TcPd8Se15 (space group P1, triclinic) by r2SCAN+rVV10 (remark: the magnetic order is undecided) => total magnetic moment per atom 0.13 Bohr magnetons per atom
Rh5Ge2Si (space group Pbam) by r2SCAN meta-GGA => total magnetic moment per atom 0.00 Bohr magnetons per atom
BaMoSiO$_6$ (space group #70) by HSE06 hybrid DFT => total magnetic moment per atom 0.00 Bohr magnetons per atom
LiNi$_4$O$_5$ (space group #12) by r2SCAN meta-GGA => total magnetic moment per atom 0.00 Bohr magnetons per atom